r²SCAN gives orthorhombic Au4InSb3 in Cmmm a mean atomic volume of 23.0 Å³ per atom.
HSE06+D3 predicts that C7H7IN2Se in P-1 (at 2 GPa) has a theoretical E_g of 3.70 eV.
HSE06+D3(BJ) gives monoclinic Hf3SSe3Te2 in Cm (+1.6% biaxial strain in the (100) plane, other dimensions held) a theoretical E_g of 0.65 eV.
r²SCAN predicts that V2NiRh in Cmcm (+3% uniaxial strain along [100], other dimensions held) (remark: doubtful) has an E_strain of 9.670 meV/atom.